Formula	Symmetry	Method	Remark	Semilocal electron affinity [eV]	Semilocal ionisation energy [eV]
O8Rb2W(010) surface	P21/c	r2SCAN+rVV10	about 0.6 eV less on a face of like energy	2.72	5.56
AsPSnZn(001) surface	I212121	r2SCAN+rVV10	-	4.36	5.15